DFT results

According to DFT-LDA, ordered MgSi0.5Ge0.5O3 [R3, No. 146] (under biaxial strain of +0.5% in the (0001) plane) (remark: without LO-TO splitting) has a highest phonon wavenumber at q = 0 (without LO–TO splitting) of 742 cm⁻¹.